{"compound": "Si(100)-(2×1), with one F on each dimer atom", "system": "Cl atom (in Cl2HSi; bonded to Si; one of 2 alike) of reacted SiHCl3 (split into Cl2FHSi (with F from the slab, with no bond to the surface) and Cl (on Si)), coverage 0.85 per nm²", "method": "HSE06 ΔSCF on r²SCAN+rVV10 geometries", "remark": "not checked against measurements; other products may be lower", "Cl 2p3/2 core-level shift with respect to Si-bound Cl in gaseous SiHCl3 [eV]": -0.70}